| Compound | Case | Theory | Remark | Result |
|---|---|---|---|---|
| the reaction Al(CH3CH(CH2)CH3)(dmap)* → Al(CH3CH(CH2)CH3)* + dmap* on Al-terminated NiAl(100) | dmap: 1-dimethylamino-2-propoxide | RPBE//rev-vdW-DF2 | this method puts whole depositions too far uphill | ΔE_rxn (species adsorbed separately) -0.54 eV |
| fluorinated bixbyite Y2O3(111), with 3.1 bridging F per nm² | etch step *YF2 + *O + HF(g) + HF(g) → *YF2-F + *O-H + HF(g) (HF splitting its H-F bond over YF2 and O, with a second HF as the proton's relay), 1.94 nm² cell | rev-vdW-DF2//r2SCAN+rVV10 | not checked against measurements | energy of the separated products relative to the separated reactants -1.48 eV; ΔE_rxn (separated reactants → separated products, best site found) -1.55 eV |